formula; case; theory; remark; ionization potential (IP) [eV]
PbSe (lead selenide); two-dimensional structure, bilayer, 180° twist, Pb on top of Pb; DFT-r2SCAN; doubtful; 6.3
SnZnTe₂; two-dimensional structure, two monolayers stacked with a 180° twist, tellurium over hollow sites; HSEsol; doubtful; 6.2